Calculated properties

According to rVV10, a 2D slab of MgSn5O6 (Pmm2) (N = 2 layers) (remark: doubtful) has an electron affinity of 3.53 eV.